Computed values

compound & system & functional & remark & zinc-67 quadrupolar coupling C_Q [MHz] & quadrupolar asymmetry \\
\hline
a-InGaZnO₄ (cooling rate 270 K/ps) & Zn atom (bonded to 4 O; to 5 O without the defect; 2.23 Å from the defect) at an O vacancy (charge 0; the missing O was bonded to 2 In, 1 Ga and 1 Zn; nearest metals Ga at 1.5 Å, Zn at 2.2 Å, In at 2.3 Å, In at 2.8 Å and Ga at 3.3 Å) & DFT (r2SCAN) & such values missed their lab check; a learned potential made the glass & 28.0 & 0.60 \\